Within rev-vdW-DF2, cyclo[CH2CH2CH2CH2CH2CH](ads) on Rh(211) is found to have a shortest bond from adsorbate C to surface Rh of 2.09 Å, a shortest bond from adsorbate H to surface Rh of 1.88 Å, a C-H bond length within the adsorbate of 1.17 Å and a longest C-C bond length within the adsorbate of 1.54 Å.